First-principles data

formula	symmetry	method	density of states within about 0.2 eV of the Fermi energy [states/eV per atom]
Ni3RuSi2	#187	TM	0.606